DFT results

[PBEsol ΔSCF on r2SCAN+rVV10 geometries] amorphous InGaZnO4 with 6.9 OH groups/nm², O atom (in C6H15O3Si; bonded to C and Si) of the adsorbed product of the step O-H* + Si(OEt)4 → O-Si(OEt)3* + EtOH, surface concentration Γ = 0.86 nm⁻² (remark: not checked against measurements; one small patch, and a learned potential made the glass; the surface is metastable, as it has a lower form; the product may have lower forms): O 1s binding energy minus that of O attached to C and Si in gas-phase Si(OC2H5)4 = -0.80 eV
[HSE06 ΔSCF on r2SCAN+rVV10 geometries] amorphous SiO2 with 4.1 OH groups/nm², O atom (in C4H11O3Si; bonded to C and Si; accepting an H bond from O) of the adsorbed product of the step O-Si(OEt)3* + H2O → O-Si(OH)(OEt)2* + EtOH (earlier: Si(OEt)4 binds at O-H and loses OEt as EtOH), surface concentration Γ = 0.69 nm⁻² (remark: not checked against measurements; one small patch, and a learned potential made the glass; the surface is metastable, as it has a lower form; the product may have lower forms): O 1s binding energy minus that of O attached to C and Si in gas-phase Si(OC2H5)4 = 0.53 eV